1. Si_2Ge≡Ge• dangling bond with added F, near the SiO2/relaxed Si0.5Ge0.5(001) interface, 1.4 Å deep in Si0.5Ge0.5, measured from interface 1: r2SCAN (remark: one site in one model; the site was built around H, so may be tight; a lower structure may be missing; not checked against measurements) F binding energy (positive if bound) relative to interstitial F 8.8 Å into Si0.5Ge0.5, Fermi level at the Si0.5Ge0.5 VBM 1.59 eV, F binding energy, interstitial reference 8.8 Å into the Si0.5Ge0.5 (positive = bound), E_F at the Si0.5Ge0.5 midgap 1.81 eV, binding energy (positive if bound) relative to interstitial F 8.8 Å into the Si0.5Ge0.5, Fermi level at the CBM of Si0.5Ge0.5 1.28 eV